MoO8Sb2 [P2_1]; DFT (r2SCAN); average volume per atom 11.9 Å³/atom
HfNi14Al [P4/mmm]; DFT (r2SCAN); magnetic moment per atom 0.42 μB/atom
B6TaTi2 (10-11) surface [P6/mmm]; DFT (r2SCAN); surface formation energy 3.23 J/m^2
zinc-blende CdS [F-43m]; hybrid DFT (HSE06); computed min. direct gap 2.11 eV; computed band gap including spin-orbit coupling 2.09 eV; vs observed: band gap 2.42 eV (sphalerite, 298 K), band gap 2.37 eV (zincblende)
Bi2C2K2Na2O13Si2 [C2]; hybrid DFT (HSE06); computed min. direct gap 4.84 eV
In4Mg4SiTe12 [P3]; r2SCAN+rVV10; average volume per atom 33.4 Å³/atom
Mg2NiO3 [P6_3/mmc]; r2SCAN+U (remark: the magnetic order is undecided); magnetic moment per atom 0.33 μB/atom
Al4Cd3Se15Zn7 [P1]; hybrid DFT (HSE06); computed band-gap energy 2.64 eV
Mg16O48PdTi15 [R3]; DFT (r2SCAN); magnetic moment per atom 0.00 μB/atom
CsHf5S12Sc17Se24 [P1]; r2SCAN+rVV10; bulk modulus K 51 GPa
Ge2TeY3 [Pmmn]; DFT (r2SCAN); surface energy weighted by Wulff facet area fractions 0.41 J/m^2; proportion of the equilibrium particle surface occupied by the dominant facet type 64 %; flatness of the Wulff construction 3.69; elongation of the Wulff shape 1.04; equilibrium morphology sphericity 0.67; energy of formation for a particle 5 nanometres in size -1.060 eV per atom
BiSe (150) surface [Cmcm]; r2SCAN+D4 (remark: perhaps lowered by a distortion); surface formation energy 0.19 J/m^2